{"formula": "Cu1 Hg1 Li2 Sb2", "sg": "P3m1", "case": "m/n superlattice, m = 3, n = 3", "xc": "SevenNet-0 (machine-learned potential)", "formation energy from the elements [eV per atom]": -0.3}
{"formula": "Hf1 O4 Sn1", "sg": "P2_1/c", "xc": "DFT-r2SCAN", "unit-cell edge length a [Å]": 5.777, "unit-cell parameter b [Å]": 4.790, "lattice constant c [Å]": 5.762, "density [g/cm3]": 8.128, "avg. NN distance rNN [Å]": 2.064, "interaxial angle β in the conventional cell [°]": 112.2}
{"formula": "Co2Zn2O2TeSe", "sg": "P3m1", "case": "2 + 2 superlattice", "xc": "SevenNet-l3i5 (machine-learned potential)", "mean atomic volume [Å³/atom]": 18}
{"formula": "Sn1 Te2 Zn1", "case": "sheet, double layer, interlayer rotation 180°, Te–Te eclipsed across the interface", "xc": "PBEsol+D3", "calculated band gap [eV]": 0.4}
{"formula": "MgZnSe2", "sg": "Pmc21", "case": "1 + 1 superlattice", "xc": "BLYP+D3", "calculated band gap [eV]": 2.1}
{"formula": "MoWN2", "sg": "P3m1", "case": "2 + 2 superlattice", "xc": "SevenNet-0 (machine-learned potential)", "mean atomic volume [Å³/atom]": 10}
{"formula": "tin(IV) selenide", "case": "sheet, double layer, interlayer rotation 180°, Se–Se eclipsed across the interface", "xc": "MACE-MPA-0+D3(BJ) (machine-learned potential)", "interlayer binding energy of the bilayer [J/m2]": 0.232}
{"formula": "Zr3Nb3Hg2", "sg": "R32", "case": "1 + 1 superlattice", "xc": "DFT-PBEsol", "formation energy from the elements [eV per atom]": -0.1}
{"formula": "N2 Nb1 Ta1", "sg": "P-6m2", "xc": "PET-MAD-S 1.6 (machine-learned potential)", "formation energy from the elements [eV per atom]": -1.4}
{"formula": "Al1 Ga1 In1 O6 Sc1", "sg": "R3", "case": "m/n superlattice, m = 1, n = 1", "xc": "DFT-PBE", "formation energy from the elements [eV per atom]": -2.4}
{"formula": "C1 F1 Y2", "sg": "R-3m", "xc": "WC", "calculated band gap [eV]": 0.0}
{"formula": "tungsten disulphide", "case": "sheet", "xc": "r2SCAN+rVV10", "VBM depth below vacuum [eV]": 5.9}